non-polar orthorhombic (Pbcn) HfO2 with Y on 3.12% of the cation sites and Nb on 3.12% of the cation sites, stress-free, one quasi-random Hf30YNbO64 cell by DFT-r2SCAN (remark: not checked against measurements) → pseudocubic lattice parameter, shortest axis 4.914 angstrom, intermediate edge length of the pseudocubic cell 5.225 angstrom, longest pseudocubic lattice parameter 5.741 angstrom
gas-phase dissociative electron attachment e⁻ + Ir(acac)(CO) → Ir(acac)⁻ + CO, acac: acetylacetonato by ωB97M-V//ωB97X-D3(BJ) (remark: not checked against measurements; far from the other functionals; a ground state's spin is unsure) → thermodynamic threshold (T = 0 K) 2.18 eV
MgO, substitutional As impurity at the Mg site, in the q = +3 charge state by DFT-r2SCAN → As off-site displacement Δr 0.00 angstrom
GaP, H in an interstitial position, charge 0, spin 1/2, about C3v symmetry, nucleus: P with 4 Ga at 2.36 to 2.37 Å, 2.37 Å from the atom with the most spin, mean of 3 alike by r2SCAN on HSE06 geometries (remark: this charge is never the stable one) → net unpaired spin inside the atomic Voronoi polyhedron 0.042 electrons